{"compound": "orthorhombic LiSbO3", "space_group": "Pnna", "method": "r2SCAN", "mass per unit volume [g/cm3]": 5.42, "E_compound − E_competing phases [meV per atom]": -51, "cohesive energy (E_coh) [eV per atom]": 4.38}
{"compound": "orthorhombic PbHfSi2O8", "space_group": "Pmma", "method": "r2SCAN+rVV10", "mass per unit volume [g/cm3]": 7.11, "E_compound − E_competing phases [meV per atom]": 56, "cohesive energy (E_coh) [eV per atom]": 6.24}
{"compound": "orthorhombic DyCoRu2B2", "space_group": "Cmmm", "method": "r2SCAN", "mass per unit volume [g/cm3]": 9.94, "E_compound − E_competing phases [meV per atom]": 20, "DOS(EF) [per eV per atom]": 0.38}
{"compound": "rhombohedral NbVC2", "space_group": "R-3m", "method": "r2SCAN", "mass per unit volume [g/cm3]": 6.87, "E_compound − E_competing phases [meV per atom]": 84, "cohesive energy (E_coh) [eV per atom]": 7.12, "DOS(EF) [per eV per atom]": 0.39}